Calculated properties

DFT (PBEsol) gives iridium at the lead position in tetragonal PbTiO3 in #99 (1 in 8) a net magnetic moment of the simulation cell (spin only) of 1 Bohr magnetons and a largest single-site spin moment (m_max) of 0.524 Bohr magnetons.
DFT (PBEsol) predicts that iron at the chromium position in Cr1 Mn1 O4 in #63 (1 in 6) (remark: not the ground state; doubtful: the moment doesn't fit the electron count, so bands are partly filled on this k-mesh) has a net magnetic moment of the simulation cell (spin only) of 31.48 Bohr magnetons and a largest single-site spin moment (m_max) of 3.397 Bohr magnetons.
HLE16 gives a neutral barium-on-strontium antisite defect in Ba1 Cr1 F8 Sr2 in #2 (36-atom cell) a net magnetic moment of the simulation cell (spin only) of 11.99 Bohr magnetons and a largest single-site spin moment (m_max) of 3.918 Bohr magnetons.
WC predicts that As substituting for S (site 6 of 8) in CdZn7S8 in Pm (1 in 16) (remark: doubtful) has a net magnetic moment of the simulation cell (spin only) of 0.329 Bohr magnetons and a largest single-site spin moment (m_max) of 0.071 Bohr magnetons.
DFT (PBEsol) gives carbon at the nitrogen position in Ca1 N2 Sn1 in #122 (1 in 16) a net magnetic moment of the simulation cell (spin only) of 1 Bohr magnetons and a largest single-site spin moment (m_max) of 0.487 Bohr magnetons.
r2SCAN meta-GGA predicts that a neutral tin vacancy in Ca1 K2 O4 Sn1 in #10 (32-atom cell) has a net magnetic moment of the simulation cell (spin only) of 4 Bohr magnetons and a largest single-site spin moment (m_max) of 0.859 Bohr magnetons.
r2SCAN+rVV10 predicts that phosphorus at the oxygen position (site 1 of 3) in theta-Al2O3 (1 in 36) (remark: doubtful: the cell isn't fully relaxed) has a net magnetic moment of the simulation cell (spin only) of 1 Bohr magnetons and a largest single-site spin moment (m_max) of 0.375 Bohr magnetons.
r2SCAN+rVV10 gives lanthanum at the strontium position in O6 Ru1 Sr2 Tl1 in #12 (1 in 6) (remark: not the ground state) a net magnetic moment of the simulation cell (spin only) of 8 Bohr magnetons and a largest single-site spin moment (m_max) of 1.637 Bohr magnetons.